Calculated properties

Within rVV10+SOC, trigonal Sn3S3Se2Te [P3m1] is found to have a mean density of states in a window of roughly ±0.2 eV centred on EF of 0.462 states/eV per atom.

trigonal VWNb2C4 [P3m1] was studied in LDA, where its mean density of states in a window of roughly ±0.2 eV centred on EF equals 0.728 states/eV per atom.

tetragonal CuNb [P4/mmm] (keeping the NbPt lattice) was studied in LDA, where its mean density of states in a window of roughly ±0.2 eV centred on EF equals 0.978 states/eV per atom and its average Fermi velocity equals 4.788 10⁵ m/s.

tetragonal Ba4SbP [P4/mmm] (keeping the Ba4AsP lattice) was studied in r2SCAN, where its mean density of states in a window of roughly ±0.2 eV centred on EF equals 0.525 states/eV per atom, its direction-averaged ωp equals 2.216 eV, its ab-plane unscreened plasma frequency equals 2.171 eV, its c-axis unscreened plasma energy equals 2.305 eV, its bulk resistivity × MFP, directional mean equals 41.48 10⁻¹⁶ Ω m² and its resistivity–mean free path product in the basal plane equals 41.60 10⁻¹⁶ Ω m².

Rh3Ni2 [C2/m] was studied in HISS, where its mean density of states in a window of roughly ±0.2 eV centred on EF equals 0.713 states/eV per atom.

In2PSb [R3m] (at 6 GPa) was studied in r2SCAN, where its mean density of states in a window of roughly ±0.2 eV centred on EF equals 0.019 states/eV per atom.

trigonal Zn2AgAu2Ca [P-3m1] ((0001) biaxial strain, ε∥ = -3%, ε⊥ = 0) was studied in PBEsol, where its mean density of states in a window of roughly ±0.2 eV centred on EF equals 0.334 states/eV per atom, its strain-induced change in total energy equals 28.21 meV/atom and its average of the two in-plane principal stresses (tension taken as positive) equals -8.894 GPa.

Within vdW-DF3-opt1, tetragonal Mo2V5 [I4/mmm] is found to have a mean density of states in a window of roughly ±0.2 eV centred on EF of 1.179 states/eV per atom.